Simulation summary

O impurity at the Sigma 3 (111) symmetric tilt boundary about [1-10] in bcc W (one solute per 0.70 nm² of boundary area) was studied in r2SCAN (remark: this method missed its lab check), where its min E_seg vs. interstitial solute in bulk W (E_seg < 0: segregation favored) equals -3.36 eV.
Within r2SCAN, boron at the coincidence-lattice interface between the (001) faces of W and TiN (substitutional on W (1.9 Å from the interface plane, one solute per 0.80 nm²), 8:9 commensurate cells, misorientation 45°, TiN strains -0.2% and -0.2%) (remark: not checked against measurements; an idealized interface, with no sites tried inside the TiN) is found to have a ΔE_seg from a bulk W interstitial site (negative = attractive) of -3.24 eV.